Task: estimate the HSE06 (partly with r²SCAN force constants) + T-matrix and Boltzmann transport result for C_Al in corundum (aluminum oxide) (charge state +1, off-center C, free-carrier scattering neglected, defect concentration 1×10²⁰ cm⁻³, directionally averaged) (remark: the same calculation in r2SCAN missed its lab check on dopants that give free carriers; the defect's scattering is probably a little low).
Answer: lattice thermal conductivity at 300 K with a boundary scattering length of 20 nm 10.2 W/(m·K), lattice thermal conductivity at 300 K with a boundary scattering length of 100 nm 16.1 W/(m·K) and lattice thermal conductivity at 300 K with a boundary scattering length of 1000 nm 23.9 W/(m·K)

Task: estimate the HSE06 (partly with r²SCAN force constants) + T-matrix and Boltzmann transport result for Mn_Mg in rock-salt magnesium oxide (neutral defect with 5 unpaired electrons, concentration 1 × 10²⁰ cm⁻³) (remark: the same calculation in r2SCAN missed its lab check; leaves out scattering by the defect's spin or reorientation).
Answer: lattice thermal conductivity at 300 K with a boundary scattering length of 20 nm 18.1 W/(m·K), lattice thermal conductivity at 300 K with a boundary scattering length of 100 nm 28.5 W/(m·K) and lattice thermal conductivity at 300 K with a boundary scattering length of 1000 nm 38.1 W/(m·K)

Q: What does PBEsol (partly with r²SCAN force constants) + T-matrix and Boltzmann transport give for Na_Hf in monoclinic hafnia (charge state -3, free-carrier scattering neglected, defect concentration 1 × 10²⁰ cm⁻³, directionally averaged) (remark: the same calculation in r2SCAN missed its lab check on dopants that give free carriers; the defect's scattering is probably a little low; the host's anharmonic force constants fit less well than usual)?
A: The lattice thermal conductivity κL at 300 K including only the force-constant perturbation of the defect is 9.48 W/(m·K).

Q: What does r²SCAN + T-matrix and Boltzmann transport give for C_Si in beta-silicon nitride (P6₃/m) (charge state -2, off-center C, free-carrier scattering neglected, defect concentration 1×10²⁰ cm⁻³, directionally averaged) (remark: this method missed its lab check on dopants that give free carriers; this method makes the pure crystal's conductivity far too high)?
A: The lattice thermal conductivity κL at 300 K in the mass-only approximation for defect scattering is 184 W/(m·K).

Q: What does r²SCAN + T-matrix and Boltzmann transport give for a vanadium atom occupying a Si lattice site in 4H-silicon carbide (4H structure, k site of the Si sublattice, defect charge -1, 2 unpaired spins, 1E20 defects/cm3, scattering by free electrons and holes omitted, mean over crystal directions) (remark: this method missed its lab check on dopants that give free carriers; leaves out scattering by the defect's spin or reorientation)?
A: The lattice thermal conductivity κL at 300 K in the mass-only approximation for defect scattering is 307 W/(m·K).

Q: What does PBEsol (partly with r²SCAN force constants) + T-matrix and Boltzmann transport give for a vacancy on As's site in zinc-blende AlAs (F-43m) (charge +1, no free-carrier scattering, 1e20 defects/cm³) (remark: the same calculation in r2SCAN missed its lab check on dopants that give free carriers; the defect's scattering is probably a little low; a lower structure may have been missed; this charge state may not be the stable one; rough, as an atom is too loosely held to be harmonic)?
A: The lattice thermal conductivity at 300 K with a boundary scattering length of 20 nm is 5.41 W/(m·K), the lattice thermal conductivity at 300 K with a boundary scattering length of 100 nm is 8.97 W/(m·K) and the lattice thermal conductivity at 300 K with a boundary scattering length of 1000 nm is 11.8 W/(m·K).

Q: What does PBEsol (partly with r²SCAN force constants) + T-matrix and Boltzmann transport give for Ge_C in cubic diamond (carbon) (neutral charge state) (remark: the same calculation in r2SCAN missed its lab check)?
A: The kL (300 K, defect conc. 1e17 cm⁻³) is 2290 W/(m·K), the kL (300 K, defect conc. 1e18 cm⁻³) is 2130 W/(m·K), the κph (T = 300 K, n_def = 1 × 10¹⁹ cm⁻³) is 1510 W/(m·K) and the phonon thermal conductivity at 300 K and a defect density of 1 × 10²⁰ cm⁻³ is 585 W/(m·K).

Q: What does PBEsol (partly with r²SCAN force constants) + T-matrix and Boltzmann transport give for Ca_Al in wurtzite aluminum nitride (P6₃mc) (charge state -1, free-carrier scattering neglected, defect concentration 1 × 10²⁰ cm⁻³, directionally averaged) (remark: the same calculation in r2SCAN missed its lab check on dopants that give free carriers; the defect's scattering is probably a little low)?
A: The lattice thermal conductivity at 300 K with a boundary scattering length of 20 nm is 28.3 W/(m·K), the lattice thermal conductivity at 300 K with a boundary scattering length of 100 nm is 58.5 W/(m·K) and the lattice thermal conductivity at 300 K with a boundary scattering length of 1000 nm is 95.8 W/(m·K).

Task: estimate the r²SCAN + T-matrix and Boltzmann transport result for Ge_In in rhombohedral indium gallium zinc oxide (ZnInGaO₄) (R3m) (ordered approximant, 1e20 defects/cc, each with charge +1, excl. free-carrier scattering, directional avg.) (remark: this method missed its lab check on dopants that give free carriers; the real, disordered material conducts heat much less well).
Answer: lattice thermal conductivity κL at 300 K in the mass-only approximation for defect scattering 24.1 W/(m·K)

Q: What does PBEsol (partly with r²SCAN force constants) + T-matrix and Boltzmann transport give for Cl_N in wurtzite gallium nitride (P6₃mc) (charge state +2, free-carrier scattering neglected, defect concentration 1 × 10²⁰ cm⁻³, directionally averaged) (remark: the same calculation in r2SCAN missed its lab check on dopants that give free carriers; the defect's scattering is probably a little low)?
A: The lattice thermal conductivity at 300 K with a boundary scattering length of 20 nm is 14.9 W/(m·K), the lattice thermal conductivity at 300 K with a boundary scattering length of 100 nm is 31.4 W/(m·K) and the lattice thermal conductivity at 300 K with a boundary scattering length of 1000 nm is 60.7 W/(m·K).

Task: estimate the HSE06 (partly with r²SCAN force constants) + T-matrix and Boltzmann transport result for Au on Ga's site in zinc-blende GaAs (F-43m) (charge -2, no free-carrier scattering, 1e20 defects/cm³) (remark: the same calculation in r2SCAN missed its lab check on dopants that give free carriers; the defect's scattering is probably a little low; from a small supercell, whose images affect the defect strongly).
Answer: lattice thermal conductivity at 300 K with a boundary scattering length of 20 nm 5.55 W/(m·K), lattice thermal conductivity at 300 K with a boundary scattering length of 100 nm 10.5 W/(m·K) and lattice thermal conductivity at 300 K with a boundary scattering length of 1000 nm 16.4 W/(m·K)

Q: What does HSE06 (partly with r²SCAN force constants) + T-matrix and Boltzmann transport give for a vacant O lattice site in beta-gallium(III) oxide (threefold (two tetrahedral Ga neighbors) O site, neutral, 1e20 defects/cm³, axes b < c < a) (remark: the same calculation in r2SCAN missed its lab check; a lower structure may have been missed; this charge state may not be the stable one)?
A: The a-axis phonon thermal conductivity at 300 K is 11.1 W/(m·K), the κph (∥ b, T = 300 K) is 18.1 W/(m·K) and the lattice thermal conductivity perpendicular to the ab plane at 300 K is 15.1 W/(m·K).

Task: estimate the HSE06 (partly with r²SCAN force constants) + T-matrix and Boltzmann transport result for Ga_Be in wurtzite beryllium oxide (P6₃mc) (charge state +1, free-carrier scattering neglected, directionally averaged) (remark: the same calculation in r2SCAN missed its lab check on dopants that give free carriers; the defect's scattering is probably a little low).
Answer: kL (300 K, defect conc. 1e17 cm⁻³) 382 W/(m·K), kL (300 K, defect conc. 1e18 cm⁻³) 376 W/(m·K), κph (T = 300 K, n_def = 1 × 10¹⁹ cm⁻³) 332 W/(m·K), phonon thermal conductivity at 300 K and a defect density of 1 × 10²⁰ cm⁻³ 183 W/(m·K) and kL (300 K, defect conc. 1e21 cm⁻³) 50.3 W/(m·K)

Q: What does HSE06 (partly with r²SCAN force constants) + T-matrix and Boltzmann transport give for C_Al in B3 aluminum antimonide (defect charge +1, concentration 1e20 cm⁻³, carrier-phonon scattering not included) (remark: the same calculation in r2SCAN missed its lab check on dopants that give free carriers; the defect's scattering is probably a little low)?
A: The lattice thermal conductivity at 300 K with a boundary scattering length of 20 nm is 4.32 W/(m·K), the lattice thermal conductivity at 300 K with a boundary scattering length of 100 nm is 9.42 W/(m·K) and the lattice thermal conductivity at 300 K with a boundary scattering length of 1000 nm is 19.4 W/(m·K).

Task: estimate the PBEsol (partly with r²SCAN force constants) + T-matrix and Boltzmann transport result for Zr_In in cubic indium(III) oxide (C2 site of the In sublattice, net charge +1, 1x10^20 defects per cm^3, ignoring scattering by free electrons and holes) (remark: the same calculation in r2SCAN missed its lab check on dopants that give free carriers).
Answer: lattice thermal conductivity κL at 300 K in the mass-only approximation for defect scattering 12.7 W/(m·K)

Q: What does r²SCAN + T-matrix and Boltzmann transport give for Ta_In in ZB indium phosphide (q = +2, no scattering by free electrons or holes) (remark: this method missed its lab check on dopants that give free carriers; the defect's scattering is probably a little low)?
A: The kL (300 K, defect conc. 1e17 cm⁻³) is 64.0 W/(m·K), the kL (300 K, defect conc. 1e18 cm⁻³) is 62.2 W/(m·K), the κph (T = 300 K, n_def = 1 × 10¹⁹ cm⁻³) is 50.0 W/(m·K), the phonon thermal conductivity at 300 K and a defect density of 1 × 10²⁰ cm⁻³ is 24.4 W/(m·K) and the kL (300 K, defect conc. 1e21 cm⁻³) is 10.1 W/(m·K).

Task: estimate the r²SCAN + T-matrix and Boltzmann transport result for P_Ga in zinc-blende gallium antimonide (F4̄3m) (uncharged defects, concentration 1×10^20 cm^-3) (remark: this method missed its lab check; rough, as its electronic state depends on the k-points).
Answer: lattice thermal conductivity κL at 300 K in the mass-only approximation for defect scattering 33.5 W/(m·K) and lattice thermal conductivity κL at 300 K including only the force-constant perturbation of the defect 12.0 W/(m·K)